Simulation summary

r²SCAN ΔSCF on r²SCAN+rVV10 geometries run on hydroxylated (0001) surface of wurtzite ZnO with 5.6 bridging OH groups per nm², surface Zn atom (bonded to 3 O; 1.5 Å below the adsorbate-free surface's top heavy atom) beside reacted AlMe2Cl (split into C2H6Al (on O) and Cl (on Zn)), surface coverage 0.92 nm⁻² (remark: its lab check passed, but had no case like this; the slab has an unscreened polarization field; the slab's own field lowers the top's lines by roughly 0.2 eV against the substrate's; other products may be lower) finished: Zn 2p3/2 relative binding energy (substrate line set to zero) = 0.77 eV, Zn 2p3/2 initial-state shift vs. the substrate line = 0.70 eV
HSE06 ΔSCF on r²SCAN+rVV10 geometries run on bare amorphous InGaZnO4, Zn atom (bonded to 2 Cl, and to 2 O of the surface) of intact adsorbed ZnCl2, coverage 0.86 per nm² (remark: not checked against measurements; one small patch, and a learned potential made the glass) finished: Zn 2p3/2 XPS peak shift in binding energy, referenced to Zn with 2 bonded Cl neighbours in ZnCl2 vapour = -2.30 eV